Computed values

Q: What does HSE03 give for Cu_{Si} in cubic Fe1 Si1 (Pm-3m, No. 221) (substituted fraction x = 1/16)?
A: The N(E) within ~0.4 eV of EF is 0.154 states/eV per atom.